Computed values

Formula & Space group & Method & Strongest infrared line [cm-1] & Strongest infrared line's intensity [km/mol] & Total infrared intensity [km/mol] & Highest polar longitudinal frequency [cm-1] \\
\hline
Ag3ZnF6 & P21/c & r²SCAN and HSE06 & 398 & 359 & 2118 & 476 \\
Ag$_{2}$GeO$_{3}$ & #19 & r2SCAN meta-GGA & 742 & 408 & 2695 & 815 \\
Na$_{6}$MnTe$_{4}$ & #186 & r²SCAN+rVV10 and HSE06 & 115 & 411 & 1444 & 221 \\
AgGeSbO5 & C2/c & r2SCAN meta-GGA & 754 & 939 & 5344 & 855 \\
CsSnSe$_{3}$ & #2 & r²SCAN+rVV10 and r²SCAN & 161 & 187 & 723 & 258 \\
Ba2SnO2Se2 & I4/mmm & r2SCAN meta-GGA & 192 & 1517 & 4172 & 402 \\
Cs$_{2}$NaVCl$_{6}$ & #225 & r²SCAN+U+rVV10 and HSE06 & 304 & 1051 & 1616 & 343 \\
Sr2CdUO6 & P21/c & r2SCAN meta-GGA & 514 & 1510 & 7644 & 662 \\
SrSnSiO5 & C2/c & r2SCAN meta-GGA & 849 & 949 & 5680 & 981 \\
Cs$_{2}$Pt$_{3}$S$_{4}$ & #69 & r²SCAN+rVV10 and r²SCAN & 283 & 157 & 521 & 316 \\
majindeite (Mg$_{2}$Mo$_{3}$O$_{8}$) & - & r²SCAN+U & 443 & 1727 & 9630 & 855 \\
Ba2YGaS5 & Cmc21 & r²SCAN+rVV10 and r²SCAN & 195 & 522 & 3449 & 395 \\